Calculated properties

CsTl<sub>2</sub>I<sub>3</sub> in P-3m1, #164; PET-OMAD-S (machine-learned potential); B<sub>0</sub> 14 GPa
Zn<sub>2</sub>InSb<sub>2</sub> in P-3m1, #164; PET-OMat-S (machine-learned potential); B<sub>0</sub> 40 GPa
ordered BeMg<sub>0.5</sub>Hg<sub>0.5</sub>Se<sub>2</sub> in I-4, #82; GGA-PBEsol; B<sub>0</sub> 63 GPa
ScCu3Ga2O6 in P-3m1; GGA-PBEsol; B<sub>0</sub> 158 GPa
InAlPAs in Pmm2; PET-OMAD-S (machine-learned potential); B<sub>0</sub> 67 GPa
RuCuAl<sub>2</sub> in Fm-3m, #225; PET-OMat-S (machine-learned potential); B<sub>0</sub> 159 GPa
Hf2CuGa in Amm2; GGA-PBEsol; B<sub>0</sub> 137 GPa
Zn<sub>2</sub>Si<sub>2</sub>Bi<sub>3</sub>Sb in C2, #5; SevenNet-l3i5 (machine-learned potential); B<sub>0</sub> 37 GPa
GaAl<sub>2</sub>P<sub>3</sub> in C222<sub>1</sub>, #20; PET-OMAD-S (machine-learned potential); B<sub>0</sub> 81 GPa
RbCu<sub>3</sub>Se<sub>2</sub> in P-3m1, #164; PET-OMAD-S (machine-learned potential); B<sub>0</sub> 18 GPa
SnSi<sub>4</sub>O<sub>9</sub> in C2, #5; MACE-MPA-0 (machine-learned potential); B<sub>0</sub> 110 GPa
Hf<sub>5</sub>InPt<sub>4</sub> in C2/m, #12; GGA-PBEsol; B<sub>0</sub> 141 GPa
ordered Cd<sub>0.5</sub>Hg<sub>0.5</sub>S<sub>0.25</sub>Se<sub>0.75</sub> in P3m1, #156; Stillinger-Weber (force field); B<sub>0</sub> 55 GPa
In<sub>3</sub>P<sub>2</sub>As in Imm2, #44; PET-OMAD-S (machine-learned potential); B<sub>0</sub> 61 GPa
Ni5AuSn2 in Amm2; MACE-MPA-0 (machine-learned potential); B<sub>0</sub> 148 GPa
La2Rh3Ge in R-3m; MACE-MPA-0 (machine-learned potential); B<sub>0</sub> 126 GPa
Pt<sub>2</sub>SiGe<sub>2</sub> in Cm, #8; r²SCAN; B<sub>0</sub> 105 GPa
ordered Ta<sub>0.5</sub>Nb<sub>0.5</sub>CoSi<sub>0.75</sub>Ge<sub>0.25</sub> in I-42m, #121; PET-OMat-S (machine-learned potential); B<sub>0</sub> 197 GPa
PbBi<sub>2</sub>ZrO<sub>6</sub> in R3, #146; GGA-PBEsol; B<sub>0</sub> 82 GPa
ordered Cd<sub>0.5</sub>Hg<sub>0.5</sub>S<sub>0.5</sub>Se<sub>0.5</sub> in R3m, #160; MACE-MPA-0 (machine-learned potential); B<sub>0</sub> 43 GPa
In2GaSb3 in I-4m2; GGA-PBEsol; B<sub>0</sub> 45 GPa
ordered Ba<sub>0.5</sub>Sr<sub>0.5</sub>ZnSn in P-3m1, #164; GGA-PBEsol; B<sub>0</sub> 41 GPa
Mg<sub>6</sub>Pd<sub>2</sub>Cu in P-3m1, #164; PET-MAD-S 1.6 (machine-learned potential); B<sub>0</sub> 62 GPa
CoCu<sub>8</sub> in I4/mmm, #139; MACE-MPA-0 (machine-learned potential); B<sub>0</sub> 134 GPa